Calculated properties

VReS3Se (space group P3m1), lattice parameters set to WReS3Se values by DFT-LDA → magnetic moment per atom 0.10 μ_B/atom
GaCuInO$_{4}$ (space group R3m), external pressure of 7.5 GPa by DFT-LDA → magnetic moment per atom 0.15 μ_B/atom
Cs2TlVO4 (space group P21/m) by DFT (r2SCAN) → magnetic moment per atom 0.00 μ_B/atom
gamma′-Fe$_{3}$PdN by DFT (r2SCAN) → magnetic moment per atom 1.75 μ_B/atom
WReTe$_{4}$ (space group P$\bar{6}$m2), external pressure of 0.5 GPa by DFT (PBEsol) → magnetic moment per atom 0.09 μ_B/atom
Mn$_{5}$Ga$_{2}$C$_{3}$ (space group R3m) by DFT (PBE) → magnetic moment per atom 0.00 μ_B/atom
FeNbSe$_{4}$ (space group P2/m), external pressure of 2 GPa by DFT (PBEsol) → magnetic moment per atom 0.00 μ_B/atom
Zr$_{2}$VN$_{3}$ (space group C2/m), +2% isotropic strain within the (001) plane by DFT (PBEsol) → magnetic moment per atom 0.00 μ_B/atom
B8 FeO (space group P63/mmc), +3% uniaxial strain along [11-20] by DFT (PBEsol) → magnetic moment per atom 0.00 μ_B/atom
EuLuCl$_{6}$ (space group P$\bar{6}$) by DFT (PBEsol) → magnetic moment per atom 0.75 μ_B/atom
K2Mn2F7 (space group Imma) by PBE+U → magnetic moment per atom 0.82 μ_B/atom
FeScO$_{3}$ (space group R32) by DFT (PBEsol) (remark: not the ground state) → magnetic moment per atom 0.99 μ_B/atom